Task: estimate the PBEsol on r2SCAN geometries result for an extra Ga atom in amorphous Ru50Zr50 (relaxed from the largest voids, mean over sites) (remark: the same calculation in r2SCAN missed its lab check; a learned potential made the glass; single hops understate the barrier to diffusion).
Answer: barrier of the easiest single hop 1.14 eV

Task: estimate the r²SCAN result for Be interstitial in a-Ta40W35Si25 (geometry-optimized from the largest cavities, site average) (remark: this method missed its lab check; a learned potential made the glass; the glass settled further at some sites; single hops understate the barrier to diffusion).
Answer: barrier of the easiest single hop 1.49 eV and solution energy at the easiest hop's saddle (against bulk Be) 1.35 eV

Task: estimate the RPBE on r2SCAN geometries result for an extra La atom in amorphous Cu50Ta50 (relaxed from the largest voids, mean over sites) (remark: the same calculation in r2SCAN missed its lab check; a learned potential made the glass; other atoms move most in some hops; single hops understate the barrier to diffusion).
Answer: barrier of the easiest single hop 1.13 eV

Task: estimate the RPBE on r2SCAN geometries result for an extra V atom in amorphous Hf41Si11N48 (relaxed from the largest voids, mean over sites) (remark: the same calculation in r2SCAN missed its lab check; a learned potential made the glass; single hops understate the barrier to diffusion).
Answer: barrier of the easiest single hop 1.26 eV and solution energy at the easiest hop's saddle (against bulk V) 1.90 eV

Q: What does r²SCAN give for an extra Re atom in amorphous Ta75Si25 (relaxed from the largest voids, mean over sites) (remark: this method missed its lab check; a learned potential made the glass; some hops don't start from their lowest state; single hops understate the barrier to diffusion)?
A: The barrier of the easiest single hop is 1.03 eV and the solution energy at the easiest hop's saddle (against bulk Re) is 2.10 eV.

Q: What does r²SCAN give for La interstitial in a-W2C (geometry-optimized from the largest cavities, site average) (remark: this method missed its lab check; a learned potential made the glass; other atoms move most in some hops; some hops don't start from their lowest state; single hops understate the barrier to diffusion)?
A: The barrier of the easiest single hop is 3.44 eV and the solution energy at the easiest hop's saddle (against bulk La) is 5.82 eV.

Task: estimate the RPBE on r2SCAN geometries result for Y interstitial in a-Ta39Al14N47 (geometry-optimized from the largest cavities, site average) (remark: the same calculation in r2SCAN missed its lab check; a learned potential made the glass; other atoms move most in some hops; single hops understate the barrier to diffusion).
Answer: barrier of the easiest single hop 1.74 eV and solution energy at the easiest hop's saddle (against bulk Y) 1.43 eV

Task: estimate the PBEsol on r2SCAN geometries result for Ag interstitial in a-Mo2C (geometry-optimized from the largest cavities, site average) (remark: the same calculation in r2SCAN missed its lab check; a learned potential made the glass; other atoms move most in some hops; single hops understate the barrier to diffusion).
Answer: barrier of the easiest single hop 2.26 eV and solution energy at the easiest hop's saddle (against bulk Ag) 4.58 eV

Q: What does r²SCAN give for Hf interstitial in a-TiB2 (geometry-optimized from the largest cavities, site average) (remark: this method missed its lab check; a learned potential made the glass; the glass settled further at some sites; other atoms move most in some hops; single hops understate the barrier to diffusion)?
A: The barrier of the easiest single hop is 2.27 eV and the solution energy at the easiest hop's saddle (against bulk Hf) is 1.93 eV.

Task: estimate the RPBE on r2SCAN geometries result for Be interstitial in a-ZrB2 (geometry-optimized from the largest cavities, site average) (remark: the same calculation in r2SCAN missed its lab check; a learned potential made the glass; single hops understate the barrier to diffusion).
Answer: barrier of the easiest single hop 1.45 eV and solution energy at the easiest hop's saddle (against bulk Be) 1.14 eV

Q: What does RPBE on r2SCAN geometries give for Y interstitial in a-W2N (geometry-optimized from the largest cavities, site average) (remark: the same calculation in r2SCAN missed its lab check; a learned potential made the glass; a lower path may be missing; single hops understate the barrier to diffusion)?
A: The barrier of the easiest single hop is 2.22 eV.

Q: What does PBEsol on r2SCAN geometries give for Mg interstitial in a-W39Si23N38 (geometry-optimized from the largest cavities, site average) (remark: the same calculation in r2SCAN missed its lab check; a learned potential made the glass; the glass settled further at some sites; a lower path may be missing; single hops understate the barrier to diffusion)?
A: The barrier of the easiest single hop is 1.95 eV and the solution energy at the easiest hop's saddle (against bulk Mg) is 0.73 eV.

Task: estimate the r²SCAN result for an extra Ge atom in amorphous TiSi (relaxed from the largest voids, mean over sites) (remark: this method missed its lab check; a learned potential made the glass; single hops understate the barrier to diffusion).
Answer: barrier of the easiest single hop 1.24 eV and solution energy at the easiest hop's saddle (against bulk Ge) 1.74 eV

Task: estimate the RPBE on r2SCAN geometries result for P interstitial in a-TiSi (geometry-optimized from the largest cavities, site average) (remark: the same calculation in r2SCAN missed its lab check; a learned potential made the glass; other atoms move most in some hops; single hops understate the barrier to diffusion).
Answer: barrier of the easiest single hop 0.73 eV and solution energy at the easiest hop's saddle (against bulk P) 0.44 eV

Task: estimate the PBEsol on r2SCAN geometries result for an extra B atom in amorphous Ru72B28 (relaxed from the largest voids, mean over sites) (remark: the same calculation in r2SCAN missed its lab check; a learned potential made the glass; single hops understate the barrier to diffusion).
Answer: barrier of the easiest single hop 1.12 eV

Q: What does RPBE on r2SCAN geometries give for Ge interstitial in a-W4N (geometry-optimized from the largest cavities, site average) (remark: the same calculation in r2SCAN missed its lab check; a learned potential made the glass; some hops end in hardly any well; other atoms move most in some hops; single hops understate the barrier to diffusion)?
A: The barrier of the easiest single hop is 1.91 eV and the solution energy at the easiest hop's saddle (against bulk Ge) is 2.59 eV.

Task: estimate the r²SCAN result for Zr interstitial in a-Ta50Si20N30 (geometry-optimized from the largest cavities, site average) (remark: this method missed its lab check; a learned potential made the glass; single hops understate the barrier to diffusion).
Answer: barrier of the easiest single hop 2.12 eV and solution energy at the easiest hop's saddle (against bulk Zr) 1.55 eV

Q: What does PBEsol on r2SCAN geometries give for Zn interstitial in a-Ni60Nb40 (geometry-optimized from the largest cavities, site average) (remark: the same calculation in r2SCAN missed its lab check; a learned potential made the glass; single hops understate the barrier to diffusion)?
A: The barrier of the easiest single hop is 1.25 eV.

Q: What does RPBE on r2SCAN geometries give for an extra B atom in amorphous W2C (relaxed from the largest voids, mean over sites) (remark: the same calculation in r2SCAN missed its lab check; a learned potential made the glass; the glass settled further at some sites; other atoms move most in some hops; some hops end in hardly any well; single hops understate the barrier to diffusion)?
A: The barrier of the easiest single hop is 0.90 eV and the solution energy at the easiest hop's saddle (against bulk B) is 0.71 eV.

Task: estimate the PBEsol on r2SCAN geometries result for Zn interstitial in a-Ti47N33O20 (geometry-optimized from the largest cavities, site average) (remark: the same calculation in r2SCAN missed its lab check; a learned potential made the glass; the glass settled further at some sites; single hops understate the barrier to diffusion).
Answer: barrier of the easiest single hop 1.10 eV and solution energy at the easiest hop's saddle (against bulk Zn) 2.24 eV

Q: What does PBEsol on r2SCAN geometries give for an extra Ag atom in amorphous Ni50Zr50 (relaxed from the largest voids, mean over sites) (remark: the same calculation in r2SCAN missed its lab check; a learned potential made the glass; single hops understate the barrier to diffusion)?
A: The barrier of the easiest single hop is 1.26 eV.

Q: What does r²SCAN give for Pt interstitial in a-Ir45Ta55 (geometry-optimized from the largest cavities, site average) (remark: this method missed its lab check; a learned potential made the glass; single hops understate the barrier to diffusion)?
A: The barrier of the easiest single hop is 1.40 eV.

Q: What does r²SCAN give for Au interstitial in a-TaB2 (geometry-optimized from the largest cavities, site average) (remark: this method missed its lab check; a learned potential made the glass; other atoms move most in some hops; single hops understate the barrier to diffusion)?
A: The barrier of the easiest single hop is 2.11 eV and the solution energy at the easiest hop's saddle (against bulk Au) is 4.22 eV.

Q: What does PBEsol on r2SCAN geometries give for Y interstitial in a-W2C (geometry-optimized from the largest cavities, site average) (remark: the same calculation in r2SCAN missed its lab check; a learned potential made the glass; other atoms move most in some hops; single hops understate the barrier to diffusion)?
A: The barrier of the easiest single hop is 3.32 eV and the solution energy at the easiest hop's saddle (against bulk Y) is 3.43 eV.

Q: What does RPBE on r2SCAN geometries give for Sn interstitial in a-Ta40W35Si25 (geometry-optimized from the largest cavities, site average) (remark: the same calculation in r2SCAN missed its lab check; a learned potential made the glass; single hops understate the barrier to diffusion)?
A: The barrier of the easiest single hop is 1.73 eV.

Q: What does RPBE on r2SCAN geometries give for Re interstitial in a-Ta4N (geometry-optimized from the largest cavities, site average) (remark: the same calculation in r2SCAN missed its lab check; a learned potential made the glass; other atoms move most in some hops; single hops understate the barrier to diffusion)?
A: The barrier of the easiest single hop is 2.01 eV and the solution energy at the easiest hop's saddle (against bulk Re) is 1.91 eV.

Task: estimate the PBEsol on r2SCAN geometries result for Bi interstitial in a-Ti38B25N37 (geometry-optimized from the largest cavities, site average) (remark: the same calculation in r2SCAN missed its lab check; a learned potential made the glass; other atoms move most in some hops; single hops understate the barrier to diffusion).
Answer: barrier of the easiest single hop 3.00 eV and solution energy at the easiest hop's saddle (against bulk Bi) 5.74 eV

Q: What does r²SCAN give for Sb interstitial in a-Ni60Nb40 (geometry-optimized from the largest cavities, site average) (remark: this method missed its lab check; a learned potential made the glass; single hops understate the barrier to diffusion)?
A: The barrier of the easiest single hop is 1.67 eV.

Task: estimate the PBEsol on r2SCAN geometries result for Y interstitial in a-Ti38B25N37 (geometry-optimized from the largest cavities, site average) (remark: the same calculation in r2SCAN missed its lab check; a learned potential made the glass; other atoms move most in some hops; single hops understate the barrier to diffusion).
Answer: barrier of the easiest single hop 2.81 eV and solution energy at the easiest hop's saddle (against bulk Y) 1.33 eV